Calculated properties

We ran r2SCAN+rVV10 on a single Al adatom at an A step (with a square microfacet) of Os(0001) (remark: this method missed its lab check on barriers) and found that its hopping barrier on the upper terrace is 0.217 eV, its hopping barrier along the step's foot is 0.852 eV, its barrier for descending the step by a hop, from its upper edge is 0.151 eV and its Ehrlich-Schwoebel barrier by a hop (descent saddle less terrace saddle) is 0.060 eV.
We ran GGA-PBEsol on a single Pt adatom at a close-packed step of Au(100) (remark: the same calculation in r2SCAN+rVV10 missed its lab check on barriers; the adatom is metastable, as it's lower once it enters or rearranges the surface) and found that its hopping barrier on the upper terrace is 1.255 eV, its hopping barrier along the step's foot is 0.718 eV, its barrier for descending the step by a hop, from its upper edge is 1.543 eV, its Ehrlich-Schwoebel barrier by a hop (descent saddle less terrace saddle) is 0.206 eV, its barrier for descending the step by exchange, from its upper edge is 0.377 eV and its Ehrlich-Schwoebel barrier by exchange (descent saddle less terrace saddle) is -0.960 eV.
When a single Ti atom adsorbed at an A-type, square-microfaceted step of Hf(0001) is calculated with r2SCAN+rVV10 (remark: this method missed its lab check on barriers; the slab's magnetism may be an artefact), the hopping barrier on the upper terrace is 0.218 eV, the hopping barrier along the step's foot is 0.422 eV, the barrier for descending the step by a hop, from its upper edge is 1.433 eV, the Ehrlich-Schwoebel barrier by a hop (descent saddle less terrace saddle) is 1.215 eV, the barrier for descending the step by exchange, from its upper edge is 0.822 eV and the Ehrlich-Schwoebel barrier by exchange (descent saddle less terrace saddle) is 0.603 eV.
We ran GGA-PBEsol on a single Ir atom adsorbed at an A-type, square-microfaceted step of Ag(111) (remark: the same calculation in r2SCAN+rVV10 missed its lab check on barriers; the adatom is metastable, as it's lower once it enters or rearranges the surface) and found that its hopping barrier on the upper terrace is 0.139 eV, its hopping barrier along the step's foot is 0.722 eV, its barrier for descending the step by a hop, from its upper edge is 1.169 eV, its Ehrlich-Schwoebel barrier by a hop (descent saddle less terrace saddle) is 0.883 eV, its barrier for descending the step by exchange, from its upper edge is 0.043 eV and its Ehrlich-Schwoebel barrier by exchange (descent saddle less terrace saddle) is -0.243 eV.
We ran r2SCAN+rVV10 on a single Mn adatom at an A step (with a square microfacet) of Al(111) (remark: this method missed its lab check on barriers; the adatom is metastable, as it's lower once it enters or rearranges the surface) and found that its hopping barrier on the upper terrace is 0.025 eV, its hopping barrier along the step's foot is 0.399 eV, its barrier for descending the step by a hop, from its upper edge is 0.385 eV, its Ehrlich-Schwoebel barrier by a hop (descent saddle less terrace saddle) is 0.283 eV, its barrier for descending the step by exchange, from its upper edge is 0.021 eV and its Ehrlich-Schwoebel barrier by exchange (descent saddle less terrace saddle) is -0.080 eV.
We ran RPBE on a single Ti adatom at a close-packed step of Nb(110) (remark: the same calculation in r2SCAN+rVV10 missed its lab check on barriers; functionals disagree on its spin; the slab's magnetism may be an artefact) and found that its hopping barrier on the upper terrace is 0.132 eV, its hopping barrier along the step's foot is 0.296 eV, its barrier for descending the step by a hop, from its upper edge is 1.164 eV, its Ehrlich-Schwoebel barrier by a hop (descent saddle less terrace saddle) is 0.952 eV, its barrier for descending the step by exchange, from its upper edge is 0.535 eV and its Ehrlich-Schwoebel barrier by exchange (descent saddle less terrace saddle) is 0.323 eV.
When a single Zr atom adsorbed at an A-type, square-microfaceted step of Re(0001) is calculated with RPBE (remark: the same calculation in r2SCAN+rVV10 missed its lab check on barriers), the hopping barrier on the upper terrace is 0.124 eV, the hopping barrier along the step's foot is 0.170 eV, the barrier for descending the step by a hop, from its upper edge is 0.696 eV, the Ehrlich-Schwoebel barrier by a hop (descent saddle less terrace saddle) is 0.758 eV, the barrier for descending the step by exchange, from its upper edge is 0.790 eV and the Ehrlich-Schwoebel barrier by exchange (descent saddle less terrace saddle) is 0.851 eV.
We ran RPBE on a single Fe adatom at a close-packed step of Pt(100) (remark: the same calculation in r2SCAN+rVV10 missed its lab check on barriers) and found that its hopping barrier on the upper terrace is 1.091 eV, its hopping barrier along the step's foot is 0.750 eV, its barrier for descending the step by a hop, from its upper edge is 1.081 eV, its Ehrlich-Schwoebel barrier by a hop (descent saddle less terrace saddle) is 0.128 eV, its barrier for descending the step by exchange, from its upper edge is 0.585 eV and its Ehrlich-Schwoebel barrier by exchange (descent saddle less terrace saddle) is -0.368 eV.
We ran GGA-PBEsol on a single Sn atom adsorbed at an A-type, square-microfaceted step of Ir(111) (remark: the same calculation in r2SCAN+rVV10 missed its lab check on barriers) and found that its hopping barrier on the upper terrace is 0.146 eV, its hopping barrier along the step's foot is 0.604 eV, its barrier for descending the step by a hop, from its upper edge is 0.131 eV and its Ehrlich-Schwoebel barrier by a hop (descent saddle less terrace saddle) is 0.006 eV.
We ran GGA-PBEsol on a single zirconium adatom at the B-type step edge, with its triangular microfacet, on titanium (0001) (remark: the same calculation in r2SCAN+rVV10 missed its lab check on barriers) and found that its hopping barrier on the upper terrace is 0.077 eV, its hopping barrier along the step's foot is 0.404 eV, its barrier for descending the step by a hop, from its upper edge is 1.490 eV, its Ehrlich-Schwoebel barrier by a hop (descent saddle less terrace saddle) is 1.409 eV, its barrier for descending the step by exchange, from its upper edge is 0.350 eV and its Ehrlich-Schwoebel barrier by exchange (descent saddle less terrace saddle) is 0.269 eV.
We ran r2SCAN+rVV10 on a single bismuth adatom at the B-type step edge, with its triangular microfacet, on zinc (0001) (remark: this method missed its lab check on barriers; the adatom is metastable, as it's lower once it enters or rearranges the surface) and found that its hopping barrier on the upper terrace is 0.059 eV, its hopping barrier along the step's foot is 0.322 eV, its barrier for descending the step by a hop, from its upper edge is 0.712 eV and its Ehrlich-Schwoebel barrier by a hop (descent saddle less terrace saddle) is -0.111 eV.
We ran r2SCAN+rVV10 on a single In adatom at an A step (with a square microfacet) of Ru(0001) (remark: this method missed its lab check on barriers; the slab's magnetism may be an artefact) and found that its hopping barrier on the upper terrace is 0.092 eV, its hopping barrier along the step's foot is 0.406 eV, its barrier for descending the step by a hop, from its upper edge is 0.161 eV and its Ehrlich-Schwoebel barrier by a hop (descent saddle less terrace saddle) is 0.309 eV.